Calculated properties

1. Zr6SnBi2 in P-62m, (10-10) surface, 13.3 Å film: DFT (PBEsol) density of states within about 0.2 eV of the Fermi energy 0.954 states/eV per atom
2. Rh$_{4}$PtAl$_{5}$(110) surface in P4/mmm, no. 123, d$_{slab}$ = 8.3 Å: BEEF-vdW density of states within about 0.2 eV of the Fermi energy 0.462 states/eV per atom